Task: estimate the PBEsol result for Ga3AlAsP3 (space group Pmm2).
Answer: formation energy -0.41 eV per atom

Q: What does r2SCAN+rVV10 give for AgTlS (space group P4/nmm)?
A: The formation energy is -0.30 eV per atom.
As measured, AgTlS (phase not stated) has a formation enthalpy of -73.3 kJ/mol, or -0.253 eV/atom (298 K, EMF).

Q: What does LDA give for double perovskite Ba2ScSbO6?
A: The formation energy is -3.07 eV per atom.

Q: What does LAK give for Fr2MnI2Cl4 (space group I4/mmm) (remark: doubtful: it includes the strain energy of another functional's geometry)?
A: The formation energy is -1.60 eV per atom.

Q: What does LDA give for Cs2RbKI4 (space group Cmmm)?
A: The formation energy is -2.03 eV per atom.

Task: estimate the PET-MAD-S 1.6 (machine-learned potential) result for In5GaAs3Sb3 (space group P3m1).
Answer: formation energy -0.27 eV per atom

Q: What does HSE06 give for Ca2CuAuZn4Sn2 (space group Amm2)?
A: The formation energy is -0.33 eV per atom.

Q: What does HSE06 give for AgSb3 (space group R-3m)?
A: The formation energy is 0.13 eV per atom.

Task: estimate the r2SCAN+D3(BJ) result for Zn4SeS3F4 (space group P1) (remark: doubtful: it includes the strain energy of another functional's geometry).
Answer: formation energy -1.47 eV per atom

Q: What does LDA give for VHfTaC3 (space group Imm2)?
A: The formation energy is -0.68 eV per atom.

Q: What does HSE06 give for TiRh4Pt (space group F-43m) (remark: doubtful: it includes the strain energy of another functional's geometry)?
A: The formation energy is -0.17 eV per atom.

Task: estimate the MS2 result for Fr3CsPt2H4 (space group Amm2).
Answer: formation energy -0.22 eV per atom

Task: estimate the MS2 result for Sr2LaSbO6 (space group C2/m) (remark: doubtful: it includes the strain energy of another functional's geometry).
Answer: formation energy -2.81 eV per atom

Task: estimate the HSE06 result for InAlB2P4 (space group Pmm2).
Answer: formation energy -0.16 eV per atom

Task: estimate the r2SCAN result for CsVN2 (space group Fd-3m).
Answer: formation energy -0.97 eV per atom

Q: What does SG4 give for In6GaAlAs8 (space group R3m) (remark: doubtful: it includes the strain energy of another functional's geometry)?
A: The formation energy is -0.17 eV per atom.

Q: What does LDA give for BaTlO6I (space group P312) (remark: doubtful: it includes the strain energy of another functional's geometry)?
A: The formation energy is -1.52 eV per atom.

Task: estimate the AM05 result for BaSrGe (space group F-43m).
Answer: formation energy -0.44 eV per atom

Q: What does PBEsol give for Ti2WAl3 (space group Cmmm)?
A: The formation energy is -0.30 eV per atom.

Task: estimate the vdW-DF2 result for Ti5Pd3 (space group P4/mmm).
Answer: formation energy -0.43 eV per atom

Task: estimate the LDA result for In2GaPSb2 (space group P3m1).
Answer: formation energy -0.12 eV per atom

Q: What does PBEsol give for Ti8Mo2NiPt (space group I4/mmm)?
A: The formation energy is -0.28 eV per atom.

Task: estimate the LDA result for Cu5In (space group R32) (remark: doubtful: it includes the strain energy of another functional's geometry).
Answer: formation energy 0.04 eV per atom

Task: estimate the r2SCAN result for Na2RuZnC6N6 (space group Fm-3m).
Answer: formation energy -0.09 eV per atom

Q: What does PBEsol give for FeGa2 (space group Fddd)?
A: The formation energy is -0.17 eV per atom.

Task: estimate the MACE-MPA-0 (machine-learned potential) result for Pd4GeSi (space group P4/mmm).
Answer: formation energy -0.55 eV per atom

Q: What does r2SCAN give for In3Al2P4N (space group Imm2)?
A: The formation energy is -0.43 eV per atom.

Task: estimate the r2SCAN+rVV10 result for WRu2Ni (space group P4/mmm).
Answer: formation energy -0.03 eV per atom

Q: What does PBEsol give for FeCN2 (space group P-6m2)?
A: The formation energy is 0.18 eV per atom.

Task: estimate the optB88-vdW result for BiSb3Se4Te2 (space group Cm) (remark: doubtful: it includes the strain energy of another functional's geometry).
Answer: formation energy -0.25 eV per atom

Q: What does r2SCAN give for Ti2Mo2CN (space group Imm2)?
A: The formation energy is -0.66 eV per atom.

Task: estimate the PBEsol result for HfInSeS (space group R3m).
Answer: formation energy -1.05 eV per atom